| Compound | Symmetry | Theory | Modulus of rigidity [GPa] | E-modulus [GPa] |
|---|---|---|---|---|
| Ti3W3C5N | P63mc | r2SCAN | 237 | 575 |